Calculated properties

indium monobromide (Cmcm) | r²SCAN+rVV10 | magnetization M: 0.00 Bohr magnetons per atom
La2Pt3Ge (P63/mmc) | r²SCAN | magnetization M: 0.00 Bohr magnetons per atom
Pb5CuF12 (Cmm2) | r²SCAN (remark: the magnetic order is undecided) | magnetization M: 0.06 Bohr magnetons per atom
RbBeB3O6 (R3) | r²SCAN+rVV10 | magnetization M: 0.00 Bohr magnetons per atom
ferric antimonate (P21212) | r²SCAN+U | magnetization M: 0.00 Bohr magnetons per atom
BaBiO2I (Cmcm) | HSE06 | magnetization M: 0.00 Bohr magnetons per atom
NpPd3 (Pm-3m) | GGA-PBE | magnetization M: 0.00 Bohr magnetons per atom
ZrOsIr4 (P4/mmm) | r²SCAN | magnetization M: 0.00 Bohr magnetons per atom